According to SCAN, L12 AuNi3 has a volume of 12.1 Å³ per atom.
According to r²SCAN, RuTiCN (Amm2) has a D_calc of 7.354 g cm⁻³, an average nearest-neighbor distance ⟨dNN⟩ of 2.074 Å, an a-axis lattice constant of 2.865 Å, a length of lattice vector b of 5.521 Å, a c of 9.989 Å and an average Ti-site bond length (6 nearest neighbors) of 2.175 Å.